Simulation summary

olivine LiInGeO4 by HSE06 => computed smallest direct gap 4.31 eV
KTl3O2F4 (Pmc21) by PBE => average volume per atom 17.9 Å3/atom